| compound | case | theory | remark | result |
|---|---|---|---|---|
| amorphous SiO2 with 4.1 OH/nm² | reaction [C4H9O3P]H* + MoCl5 → [C4H9O3P]MoCl4* + HCl at a full inhibitor layer of butylphosphonic acid (bound by BuPO3H2 + OH* → PC4H10O3* + H2O; 3.4 per nm²), 1.45 nm² surface unit cell, gas-phase pressure of 10 Pa | transition-state theory on r2SCAN+rVV10 | not checked against measurements; a chelated product may be lower; one patch of a glass that a learned potential made; the slab has a lower form; with estimated vibrations | Arrhenius-form activation energy for release of the gaseous product from the surface at 400 °C 0.76 eV; log10 of the product desorption prefactor in s⁻¹ (400 °C) 16.3; log10 of the rate coefficient for desorption of the gaseous product in s⁻¹ at 400 °C 10.6 |
| amorphous Al2O3 with 7.2 OH/nm² | reaction O-H* + SiMe2(nBu)(NMe2) → O-SiMe2(nBu)* + HNMe2 (SiMe2(nBu)(NMe2) = butyl(dimethylamino)dimethylsilane), 2.22 nm² surface unit cell, gas-phase pressure of 10 Pa | transition-state theory on r2SCAN+rVV10 | not checked against measurements; one patch of a glass that a learned potential made; the slab has a lower form | Arrhenius-form activation energy for release of the gaseous product from the surface at 250 °C 0.31 eV; log10 of the product desorption prefactor in s⁻¹ (250 °C) 15.5; log10 of the rate coefficient for desorption of the gaseous product in s⁻¹ at 250 °C 12.5 |